First-principles data

We ran r²SCAN on (Al2O3)0.504(SiO2)0.406(ZrO2)0.09 glass (remark: a learned potential made the glass) and found that its static dielectric constant is 7.26.

We ran HSE06 on (SiO2)0.74(MgO)0.26 glass (remark: a learned potential made the glass) and found that its calculated bandgap with tail states is 5.47 eV.

We ran r2SCAN+rVV10 on amorphous Zn55Sn45 oxide (remark: a learned potential made the glass) and found that its gravimetric density is 6.230 g/cm³, its elastic modulus (E) is 110 GPa, its mean coordination of the cations is 5.08, its average bond distance is 2.041 Å and its E_form is -1.68 eV per atom.

When (SiO2)0.643(Na2O)0.19(MgO)0.167 glass is calculated with r2SCAN+rVV10 (remark: a learned potential made the glass), the gravimetric density is 2.471 g/cm³, the elastic modulus (E) is 65.5 GPa, the mean coordination of the cations is 4.42, the average bond distance is 1.967 Å and the E_form is -2.82 eV per atom.

When silicon oxynitride glass (N/(N+O) = 0.33) is calculated with r²SCAN (remark: a learned potential made the glass), the calculated bandgap with tail states is 3.94 eV.

When (SnO2)0.63(MgO)0.265(In2O3)0.061(Ga2O3)0.044 glass is calculated with r2SCAN+rVV10 (remark: a learned potential made the glass), the gravimetric density is 6.045 g/cm³, the elastic modulus (E) is 137 GPa, the mean coordination of the cations is 5.64, the average bond distance is 2.063 Å and the E_form is -2.02 eV per atom.

We ran r²SCAN on Zr63Cu5Si22N10 glass (remark: a learned potential made the glass) and found that its gravimetric density is 6.050 g/cm³, its mean number of nearest neighbours is 11.3, its average bond distance is 2.977 Å and its E_form is -0.665 eV per atom.

We ran r2SCAN with HSE06's shift on Ge5As31Sb7Se57 glass (remark: a learned potential made the glass) and found that its refractive index n at λ = 1550 nm is 2.876.

When amorphous Ta66Al34 oxide is calculated with r2SCAN+rVV10 (remark: a learned potential made the glass), the gravimetric density is 6.480 g/cm³, the elastic modulus (E) is 96.0 GPa, the mean coordination of the cations is 5.20, the average bond distance is 1.906 Å and the E_form is -3.07 eV per atom.

We ran r2SCAN with HSE06's shift on Si92H8 glass (2.230 g/cm3) (remark: a learned potential made the glass; this method failed a lab check: refractive index) and found that its refractive index n at λ = 633 nm is 4.146.

We ran r2SCAN+rVV10 on amorphous Si77Y23 oxynitride with 34% N (remark: a learned potential made the glass) and found that its gravimetric density is 3.373 g/cm³, its elastic modulus (E) is 128 GPa, its mean coordination of the cations is 4.57, its average bond distance is 1.899 Å and its E_form is -2.45 eV per atom.

When (SnO2)0.8(HfO2)0.2 glass is calculated with r²SCAN (remark: a learned potential made the glass), the static dielectric constant is 15.0.

We ran r²SCAN on amorphous Ti56Zr35Al9 oxide (remark: a learned potential made the glass) and found that its static dielectric constant is 23.8.

We ran r²SCAN on Fe71Zr13P16 glass (remark: a learned potential made the glass) and found that its gravimetric density is 7.071 g/cm³, its mean number of nearest neighbours is 12.3, its average bond distance is 2.661 Å and its E_form is -0.200 eV per atom.

We ran r2SCAN+rVV10 on As33Sb28Se23S16 glass (remark: a learned potential made the glass) and found that its gravimetric density is 4.788 g/cm³, its elastic modulus (E) is 21.8 GPa, its mean number of nearest neighbours is 2.65, its average bond distance is 2.554 Å and its E_form is -0.0518 eV per atom.

We ran r²SCAN on amorphous Nb78Si22 oxide (remark: a learned potential made the glass) and found that its static dielectric constant is 16.7.

We ran r2SCAN with HSE06's shift on amorphous Ge21Se47S20Te12 (remark: a learned potential made the glass; this method failed a lab check: Tauc gap, between like materials) and found that its calculated Eg (Tauc) is 1.59 eV.

When amorphous Al81Sr19 oxide is calculated with r2SCAN+rVV10 (remark: a learned potential made the glass), the gravimetric density is 3.287 g/cm³, the elastic modulus (E) is 108 GPa, the mean coordination of the cations is 4.81, the average bond distance is 2.022 Å and the E_form is -3.25 eV per atom.

When (In2O3)0.257(SiO2)0.342(SnO2)0.342(Ga2O3)0.059 glass is calculated with r²SCAN (remark: a learned potential made the glass), the static dielectric constant is 11.7.

We ran r2SCAN+D3 on amorphous Ge31As19Te50 (remark: a learned potential made the glass) and found that its calculated band gap (tail states excluded) is 1.05 eV.

When amorphous In49Zn32Sn19 oxide is calculated with r2SCAN+rVV10 (remark: a learned potential made the glass), the gravimetric density is 6.468 g/cm³, the elastic modulus (E) is 109 GPa, the mean coordination of the cations is 5.18, the average bond distance is 2.090 Å and the E_form is -1.72 eV per atom.

When (Ta2O5)0.449(SiO2)0.551 glass is calculated with r2SCAN+rVV10 (remark: a learned potential made the glass), the gravimetric density is 5.606 g/cm³, the elastic modulus (E) is 76.4 GPa, the mean coordination of the cations is 4.89, the average bond distance is 1.837 Å and the E_form is -2.99 eV per atom.

We ran r2SCAN+rVV10 on (ZnO)0.575(In2O3)0.194(SiO2)0.175(Al2O3)0.056 glass (remark: a learned potential made the glass) and found that its gravimetric density is 5.252 g/cm³, its elastic modulus (E) is 90.2 GPa, its mean coordination of the cations is 4.59, its average bond distance is 1.988 Å and its E_form is -2.03 eV per atom.

When As47Se53 glass is calculated with r2SCAN with HSE06's shift (remark: a learned potential made the glass), the refractive index n at λ = 1550 nm is 2.887.

We ran r2SCAN with HSE06's shift on amorphous Ge78Si22 oxide (remark: a learned potential made the glass) and found that its calculated Eg (Tauc) is 5.14 eV and its refractive index n at λ = 633 nm is 1.603.

When (SiO2)0.883(Sc2O3)0.117 glass is calculated with r²SCAN (remark: a learned potential made the glass), the E_form is -3.045 eV per atom.

We ran r2SCAN+D3 on Sb24Te19.8Se56.2 glass (remark: a learned potential made the glass) and found that its E_form is -0.0630 eV per atom.

When amorphous Ge17In12Te71 is calculated with r2SCAN+rVV10 (remark: a learned potential made the glass), the gravimetric density is 5.598 g/cm³, the elastic modulus (E) is 21.8 GPa, the mean number of nearest neighbours is 2.89, the average bond distance is 2.782 Å and the E_form is -0.0459 eV per atom.

We ran r2SCAN with HSE06's shift on amorphous Ge68Ti32 oxide (remark: a learned potential made the glass) and found that its calculated Eg (Tauc) is 4.70 eV and its refractive index n at λ = 633 nm is 1.830.

When (La2O3)0.47(SiO2)0.348(HfO2)0.136(Al2O3)0.045 glass is calculated with r2SCAN with HSE06's shift (remark: a learned potential made the glass), the calculated Eg (Tauc) is 5.62 eV and the refractive index n at λ = 633 nm is 1.933.

When (ZnO)0.48(SnO2)0.39(ZrO2)0.13 glass is calculated with r²SCAN (remark: a learned potential made the glass), the static dielectric constant is 15.8.

When C59H41 glass (1.643 g/cm3) is calculated with r2SCAN+rVV10 (remark: a learned potential made the glass), the elastic modulus (E) is 87.8 GPa, the mean number of nearest neighbours is 3.29, the average bond distance is 1.452 Å, the E_form is 0.130 eV per atom and the pressure (p) is 2.8 GPa.